DFT results

1. bare (110) face of RuAl, Cr atom (bonded to 6 C, and to 2 Al of the surface) of intact adsorbed Cr(CO)6, areal coverage of 1.00 per square nanometer: PBEsol ΔSCF on r2SCAN+rVV10 geometries (remark: its lab check passed, but had no case like this; its calibration, in a metal, may not carry over; at best metastable, as a reacted form is lower; less sure for a transition metal in a compound) Cr 2p3/2 binding energy (referenced to the Fermi level, calibrated to one measured line) 574.01 eV
2. clean Si(100)-p(2×2) surface with asymmetric dimers, Cr atom (bonded to 6 C) of intact adsorbed Cr(CO)6, areal coverage of 0.85 per square nanometer: r2SCAN ΔSCF on r2SCAN+rVV10 geometries (remark: its lab check passed, but had no case like this; its calibration, in a metal, may not carry over; less sure, as electrons probably drifted into a level that the hole pulls down; less sure for a transition metal in a compound) Cr 2p3/2 XPS binding energy referred to the vacuum level of the surface before adsorption and calibrated to a single measured peak 580.14 eV
3. bare (110) face of NiAl, Cr atom (in C5CrO5; bonded to 5 C and O) of reacted Cr(CO)6 (split into C5CrO5 (on Al and Ni) and CO (on Ni)), areal coverage of 1.08 per square nanometer: r2SCAN ΔSCF on r2SCAN+rVV10 geometries (remark: its lab check passed, but had no case like this; its calibration, in a metal, may not carry over; other products may be lower; less sure for a transition metal in a compound) Cr 2p3/2 binding energy (referenced to the Fermi level, calibrated to one measured line) 574.14 eV